Computed values

r²SCAN run on Al2ScTe4 (Imma, orthorhombic) finished: calculated density = 4.920 g/cm^3, mean nearest-neighbour distance = 2.731 Å, lattice constant a = 8.292 Å, lattice constant b = 8.307 Å, lattice parameter c = 11.94 Å, average bond length from Al to its 4 closest atoms = 2.764 Å
r²SCAN run on Au8In (I4/mmm, tetragonal) finished: calculated density = 17.43 g/cm^3, mean nearest-neighbour distance = 2.929 Å, lattice constant a = 8.794 Å, lattice parameter c = 4.167 Å, average bond length from Au to its 12 closest atoms = 2.936 Å
r²SCAN run on AgAl2AuO4 (C2/m, monoclinic) finished: calculated density = 7.931 g/cm^3, mean nearest-neighbour distance = 1.958 Å, lattice constant a = 24.98 Å, lattice constant b = 2.891 Å, lattice parameter c = 5.001 Å, lattice angle β of the conventional cell = 101.4 deg
r²SCAN run on La4PdPt3Si4 (C2) finished: calculated density = 8.451 g/cm^3, mean nearest-neighbour distance = 2.694 Å, lattice constant a = 6.046 Å, lattice constant b = 14.63 Å, lattice parameter c = 6.042 Å, lattice angle β of the conventional cell = 90.44 deg